Calculated properties

Formula & Space group & Case & Method & Remark & Result \\
\hline
C7H5NO5 & P-1 & -0.8% biaxial strain in the (100) plane & HSE06+D3 & doubtful & electron effective mass m* 2.99 m₀ \\
YAgAl & C2/m, No. 12 & - & AM05 & - & density of states within about 0.2 eV of the Fermi energy 0.591 states/eV per atom \\